We ran r2SCAN+U on Ca12BiFe4Al3Zr8Si4O48 (space group C2) and found that its largest atomic moment is 3.78 μB, its magnetisation is 0.00 T and its lead of parallel spins over the best other order is -8 meV per magnetic atom.

When orthorhombic Y2W3O12 (space group Pbcn) is calculated with HSE06, the theoretical least direct gap is 6.27 eV, the theoretical band gap with spin-orbit coupling is 6.21 eV, the density is 4.24 g/cm³ and the energy above competing phases is -62 meV/atom. In the lab, it shows a density of 4.4 g/cm³.